Computed values

corundum (aluminum oxide), substitutional Ga on the Al site (Ga_Al), charge +1, spin 1/2, about C1 symmetry
functional: DD-PBE0 on HSE06 geometries
net unpaired spin on all aluminum atoms combined: -0.03 electrons
net unpaired spin on all gallium atoms combined: 0.00 electrons
net unpaired spin on all oxygen atoms combined: 1.02 electrons

w-aluminum nitride, O–H defect pair (O_N–H_i), charge +1, spin 1/2, about Cs symmetry
functional: HSE06 hybrid DFT
remark: this charge is never the stable one
net unpaired spin on all aluminum atoms combined: 0.07 electrons
net unpaired spin on all hydrogen atoms combined: 0.53 electrons
net unpaired spin on all nitrogen atoms combined: 0.38 electrons
net unpaired spin on all oxygen atoms combined: 0.03 electrons

α-quartz silica, Al–vacancy defect pair (Al_Si–V_O), charge 0, spin 1/2, about C1 symmetry
functional: PBEsol on HSE06 geometries
remark: this charge is never the stable one
net unpaired spin on all aluminum atoms combined: 0.16 electrons
net unpaired spin on all oxygen atoms combined: 0.29 electrons
net unpaired spin on all silicon atoms combined: 0.55 electrons